Simulation summary

MnRhGa2 (#123)
functional: r2SCAN
mean Bader charge on manganese atoms: 0.57 e
mean Bader charge on rhodium atoms: -0.88 e
mean Bader charge on gallium atoms: 0.16 e

RbLiTlBi (#160)
functional: r²SCAN+rVV10
mean Bader charge on rubidium atoms: 0.73 e
mean Bader charge on lithium atoms: 0.86 e
mean Bader charge on thallium atoms: -0.20 e
mean Bader charge on bismuth atoms: -1.39 e

MgTi2 (Cmcm)
functional: r2SCAN
mean Bader charge on magnesium atoms: 1.26 e
mean Bader charge on titanium atoms: -0.63 e

Y2Pd7Al12 (P-6)
functional: r2SCAN
mean Bader charge on yttrium atoms: 1.72 e
mean Bader charge on palladium atoms: -3.00 e
mean Bader charge on aluminum atoms: 1.46 e

C14H14CdN2O5 (#2)
functional: r²SCAN+rVV10
mean Bader charge on nitrogen atoms: -1.34 e
mean Bader charge on hydrogen atoms: 0.15 e
mean Bader charge on cadmium atoms: 1.34 e
mean Bader charge on carbon atoms: 0.39 e
mean Bader charge on oxygen atoms: -1.26 e

Ag9Au2Sb (#123)
functional: r2SCAN
mean Bader charge on silver atoms: 0.08 e
mean Bader charge on gold atoms: -0.36 e
mean Bader charge on antimony atoms: 0.00 e

KFeRhSe3 (#2)
functional: r2SCAN
mean Bader charge on potassium atoms: 0.82 e
mean Bader charge on iron atoms: 0.79 e
mean Bader charge on rhodium atoms: 0.34 e
mean Bader charge on selenium atoms: -0.65 e

Ba2Mg2As2O (#12)
functional: r2SCAN
mean Bader charge on barium atoms: 1.37 e
mean Bader charge on magnesium atoms: 1.62 e
mean Bader charge on arsenic atoms: -2.17 e
mean Bader charge on oxygen atoms: -1.66 e

Au3Ge2Sb2 (#12)
functional: r2SCAN
mean Bader charge on gold atoms: -0.58 e
mean Bader charge on germanium atoms: 0.43 e
mean Bader charge on antimony atoms: 0.44 e

La12Ni5In (#71)
functional: r2SCAN
mean Bader charge on lanthanum atoms: 0.78 e
mean Bader charge on nickel atoms: -1.50 e
mean Bader charge on indium atoms: -1.86 e

ScZr2Pt (#71)
functional: r2SCAN
mean Bader charge on scandium atoms: 1.45 e
mean Bader charge on zirconium atoms: 0.49 e
mean Bader charge on platinum atoms: -2.43 e

monoclinic Ag2CO3
functional: r2SCAN
mean Bader charge on silver atoms: 0.67 e
mean Bader charge on carbon atoms: 2.35 e
mean Bader charge on oxygen atoms: -1.23 e

Na4Pd(PO4)2 (C2/m)
functional: r2SCAN
mean Bader charge on sodium atoms: 0.90 e
mean Bader charge on palladium atoms: 0.83 e
mean Bader charge on phosphorus atoms: 3.83 e
mean Bader charge on oxygen atoms: -1.51 e

Ba6AgAu (#148)
functional: r2SCAN
mean Bader charge on barium atoms: 0.63 e
mean Bader charge on silver atoms: -1.77 e
mean Bader charge on gold atoms: -1.98 e

C12H9NO4 (#2)
functional: r²SCAN+rVV10
mean Bader charge on carbon atoms: 0.43 e
mean Bader charge on hydrogen atoms: 0.10 e
mean Bader charge on oxygen atoms: -1.19 e
mean Bader charge on nitrogen atoms: -1.29 e

Co3Si (I4/mcm)
functional: r2SCAN
mean Bader charge on cobalt atoms: -0.13 e
mean Bader charge on silicon atoms: 0.38 e